{"formula": "individual Nb atom on the (111) surface of Pt", "xc": "r2SCAN+rVV10", "remark": "the program warned about an electronic state", "adatom–Pt bond length (shortest) at the lowest-barrier diffusion transition state [angstrom]": 2.33, "z_TS − z_top(clean) for the lowest-barrier hop [angstrom]": 1.65, "atoms-in-molecules (AIM) charge at the saddle point of the minimum-barrier hop [e]": 1.40, "magnitude of the Hirshfeld atomic spin population N↑ − N↓ of the adatom at the easiest hop's saddle point [Bohr magnetons]": 0.00}